According to r2SCAN+rVV10, the reaction O-Sn(iPr)(NMe2)2* + NH3 → O-Sn(iPr)(NH2)(NMe2)* + HNMe2 (co-reactant's ligand exchange; following O-H* + Sn(iPr)(NMe2)3 → O-Sn(iPr)(NMe2)2* + HNMe2; the grafted Sn is bonded to one O of the surface) on α-cristobalite SiO2(101) with 4.9 single silanols per nm² (1.63 nm² cell) (remark: this method missed its lab check on barriers; a higher saddle may lie on the way; a lower path may exist; the saddle covers only part of the step) has a ΔE‡ relative to the adsorbed reactants of 0.48 eV, a barrier height measured from the separated reactants of -0.19 eV, a reverse barrier from the adsorbed products of 0.12 eV and an overall barrier height including desorption, max(E_j − E_i) over all states i and later states j of 0.88 eV. According to rev-vdW-DF2//r2SCAN+rVV10, the etch step (*Ge)3Ge(OCH3) + H2O(g) → (*Ge)2Ge(OCH3)(OH) + *GeH (H2O breaking the Ge-Ge back bond) on H-covered Ge(111) with one adatom bound to each topmost Ge (1.25 nm² supercell) (remark: r2SCAN+rVV10 missed its lab check on barriers) has a reaction barrier measured from the adsorbed initial state of 2.06 eV, an energy of the transition state with respect to the infinitely separated reactants of 1.74 eV and a reverse barrier of 0.94 eV.